DFT results

ordered Hf0.5Zr0.5O2 (space group P-4m2) was studied in SevenNet-l3i5 (machine-learned potential), where its volume equals 11.5 Å³ per atom.
ordered BiTe0.5Se0.5 (space group P3m1) (-4.5% [1-100] uniaxial strain) was studied in GFN1-xTB (tight binding), where its volume equals 28.5 Å³ per atom.